First-principles data

Q: What does hybrid DFT (HSE06) give for the (001) surface of Ti2TaMo6 (C2/m) (8.2 Å film) (remark: doubtful: it includes the strain energy of another functional's geometry)?
A: The surface energy σ is 3.0 J/m2.

Task: estimate the DFT (r2SCAN) result for the (10-11) surface of Mg<sub>7</sub>In<sub>2</sub> (P-31m) (film thickness 8.1 Å).
Answer: surface energy σ 0.7 J/m2

Q: What does hybrid DFT (HSE06) give for the (110) surface of Nb<sub>5</sub>WMn<sub>4</sub> (P4/mmm) (film thickness 8.7 Å) (remark: doubtful: it includes the strain energy of another functional's geometry)?
A: The surface energy σ is 1.2 J/m2.

Task: estimate the DFT (PBEsol) result for the (10-10) surface of CaMgPt<sub>2</sub>Al<sub>2</sub> (P-3m1) (film thickness 3.8 Å).
Answer: surface energy σ 1.7 J/m2

Q: What does hybrid DFT (HSE06) give for the (001) surface of TlZnCl<sub>3</sub> (C2/m) (film thickness 9.7 Å)?
A: The surface energy σ is 0.0 J/m2.

Task: estimate the MS0 result for the (0001) surface of PdAu<sub>3</sub> (P6<sub>3</sub>/mmc) (film thickness 9.4 Å) (remark: doubtful: it includes the strain energy of another functional's geometry).
Answer: surface energy σ 1.1 J/m2

Q: What does hybrid DFT (HSE06) give for the (100) surface of LaGaAl<sub>3</sub> (I4mm) (film thickness 10.6 Å) (remark: doubtful: it includes the strain energy of another functional's geometry)?
A: The surface energy σ is 0.9 J/m2.

Task: estimate the DFT (r2SCAN) result for the (110) surface of SrB<sub>6</sub> (Pm-3m) (film thickness 11.8 Å).
Answer: surface energy σ 3.0 J/m2

Task: estimate the MACE-MPA-0 (machine-learned potential) result for the (010) surface of ScZrCoSi<sub>2</sub> (C2/m) (film thickness 7.7 Å).
Answer: surface energy σ 2.1 J/m2

Task: estimate the PET-OMAD-S (machine-learned potential) result for the (11-20) surface of In4GaAs5 (R3m) (4.2 Å film).
Answer: surface energy σ 0.5 J/m2

Q: What does DFT-LDA give for the (010) surface of Ca2FeReO6 (P21/c) (8.3 Å film) (remark: doubtful: it includes the strain energy of another functional's geometry)?
A: The surface energy σ is 1.6 J/m2.

Q: What does DFT (PBEsol) give for the (100) surface of ordered InAs<sub>0.5</sub>Sb<sub>0.5</sub> (P4/nmm) (film thickness 5.7 Å)?
A: The surface energy σ is 0.3 J/m2.